Simulation summary

At the LAK level, AuCrO2 (P63/mmc) (remark: not the ground state) shows a volume of 12.7 Å3/atom.

According to SevenNet-0 (machine-learned potential), AsBaGeZn<sub>2</sub> (I4mm, tetragonal) has a softest optical mode frequency at q = 0 (negative if unstable) of 40.17 cm⁻¹.